Simulation summary

Compound; Space group; Functional; MAE per unit volume K in r2SCAN with self-consistent spin-orbit coupling [MJ/m³]; Magnetocrystalline anisotropy energy per magnetic site in r2SCAN with self-consistent spin-orbit coupling [meV]
Fe6CoSi; P4/mmm; r²SCAN with spin-orbit coupling, self-consistent; 0.29; 0.024